1. cyclo[CCH(O)CH2CH2CCHCH2CH]_ads → cyclo[CCH(O)CH2CH2CCHCHCH]_ads + H_ads at the rhodium (111) surface: RPBE//rev-vdW-DF2 transition-state energy relative to the adsorbed reactant 0.60 eV
2. Ti(NH3)F2(ads) → Ti(NH3)F(ads) + F(ads) on TiN(100) with mixed N/Ti termination: optB88-vdW//rev-vdW-DF2 (remark: the same calculation in rev-vdW-DF2 missed its lab check) transition-state energy relative to the adsorbed reactant 1.37 eV
3. fragmentation of adsorbed CH3C(CH2)(CH3)N into CH3C(CH3)N and CH2 adspecies on Si-terminated Mo3Si(110): optB88-vdW//rev-vdW-DF2 (remark: the same calculation in rev-vdW-DF2 missed its lab check) transition-state energy relative to the adsorbed reactant 1.34 eV
4. reaction Al(CH3)2(Cp)* → Al(CH3)(Cp)* + CH3* on Al/Sc-terminated Al3Sc(111): rev-vdW-DF2 (remark: this method missed its lab check) transition-state energy relative to the adsorbed reactant 0.45 eV, ETS relative to the gas-phase reactant -0.92 eV